CuInP₂S₆ (monolayer, structure type CuInP₂S₆), non-polar counterpart constrained to the polar unit cell, with +2% strain applied biaxially by r2SCAN (remark: not checked against measurements) => E − E_polar 370.36 meV per 10-atom cell